Computed values

We ran PBEsol on HSE06 geometries on a Mg substitutional on Hf complexed with a N substitutional on O in baddeleyite-type hafnia (charge 0, spin 1/2, on the O site with 3 Hf at a mean 2.08 Å, about C1 symmetry, nucleus: Hf with 7 O at 2.05 to 2.25 Å, 3.02 Å from the atom with the most spin) and found that its Voronoi spin population of the atom is 0.008 electrons.
When an O substitutional on C complexed with a Ti substitutional on Si in 4H-silicon carbide (4H polytype, charge +1, spin 1/2, on the hexagonal site of C and the quasi-cubic site of Si, about Cs symmetry, nucleus: Si with 4 C at 1.85 to 1.91 Å, 3.23 Å from the atom with the most spin, mean of 2 alike) is calculated with HSE, the Voronoi spin population of the atom is 0.006 electrons, the atomic s spin population ρs (PAW sphere) is 0.001 electrons and the site-projected net spin of p character (PAW sphere) is 0.001 electrons.
We ran r2SCAN on HSE06 geometries on a Cl substitutional on O complexed with an O vacancy in monoclinic zirconium dioxide (P2₁/c) (charge 0, spin 1/2, on the O site with 3 Zr at a mean 2.09 Å and the O site with 3 Zr at a mean 2.09 Å, about C1 symmetry, nucleus: Zr with 5 O at 2.11 to 2.34 Å and 1 Cl at 2.42 Å, with the most spin) and found that its Voronoi spin population of the atom is 0.454 electrons.
When Ag on Si's site next to interstitial H in diamond cubic Si (Fd-3m) (charge 0, spin 1, about C3v symmetry, nucleus: Ag with 1 H at 1.96 Å and 3 Si at 2.43 to 2.44 Å, part of the defect, 2.43 Å from the atom with the most spin) is calculated with DD-PBE0 on HSE06 geometries (remark: not fully relaxed), the Voronoi spin population of the atom is 0.248 electrons.